Calculated properties

Ba3AlP3 (Cmce, orthorhombic); r²SCAN+rVV10; density of states effective mass for electrons: 0.81 m_e; effective density of states for electrons at T = 300 K: 1.8e+19 per cm³; ΔE to next CB: 0.33 eV; valence-band hole effective mass: 1.0 m_e; hole DOS mass m_dh: 2.1 m_e; hole effective density of states (Nv) at 300 K: 7.7e+19 per cm³
Rb2CaPaSe4 (P2/m, monoclinic); r²SCAN+rVV10; density of states effective mass for electrons: 7.3 m_e; effective density of states for electrons at T = 300 K: 4.9e+20 per cm³; energy of the next same-spin conduction band above the lowest conduction band: 0.10 eV; hole DOS mass m_dh: 24 m_e; hole effective density of states (Nv) at 300 K: 2.9e+21 per cm³; energy offset ΔE to the next same-spin valence band: 1.52 eV